MoCl5 adsorbed on Mo(321) precovered with 7.2 CH3 per nm², 1.11 nm² cell | rev-vdW-DF2 (remark: the layer rearranges into a higher form than its reference, and a lower one may exist; the search may have missed a lower arrangement of the layer) | d_min(Mo_ads-Mo_surf) 2.71 Å | nearest surface Mo distance from adsorbate Cl 2.41 Å | r_max(Mo–Cl), adsorbate-internal bonds 2.53 Å